Ga2InP3 (I-4m2), +2.25% [100]/[001] shear strain by HSE06@PBE -> computed bandgap energy 2.0 eV
SnGe3Se2Te2 (Pm) by LDA -> formation energy per atom -0.2 eV per atom
ClIn5S5 (P2_1/m) by HSE06@PBE -> computed minimum direct energy gap 2.067 eV
BaClF (P4/nmm), under biaxial strain of -1.5% in the (100) plane by PBEsol+D3 -> computed bandgap energy 5.2 eV
AsFeMn (P-62m) by r²SCAN -> magnetic moment 1.6 μB per atom
c-Na3S4Sb, -1% uniaxial deformation along [111] by MACE-MPA-0+D3(BJ) (machine-learned potential) -> energy relative to the unstrained structure 0.129 meV atom⁻¹, uniaxial stress (tension positive) -0.194 GPa
ordered GaP0.25As0.25Sb0.5 (Cm), under biaxial strain of +0.8% in the (001) plane by GGA-PBEsol -> energy relative to the unstrained structure 1.142 meV atom⁻¹, average of the two in-plane principal stresses (tension taken as positive) 0.916 GPa
B1-MoN (Fm-3m) by GGA-PBEsol -> density of electronic states g(E) within roughly 0.2 eV on either side of the Fermi level 0.801 states/eV per atom, average Fermi velocity 6.381 10⁵ m/s
Ag2Al2CuIr (P-4m2) by LAK -> density of electronic states g(E) within roughly 0.2 eV on either side of the Fermi level 0.308 states/eV per atom
Hg3STe2 (P3m1), uniaxial ε_[0001] = +1.5%, ε⊥ = 0 by PBE+D3 -> wavenumber of the lowest-lying optical phonon at the Brillouin zone centre (negative if imaginary) 14.62 cm-1
ordered Mg0.25Cd0.75S (Amm2), -4.5% uniaxial deformation along [001] by GGA-PBE -> lattice constant a 4.226 Å, b 8.443 Å, c 11.18 Å, crystallographic density Dx 4.079 g/cm^3, average nearest-neighbor distance ⟨dNN⟩ 2.509 Å, minimum first-shell coordination distance d_min of Mg 2.472 Å
Be15Ni8Ta6 (Fm-3m) by GGA-PBE -> magnetic moment 0.0 μB per atom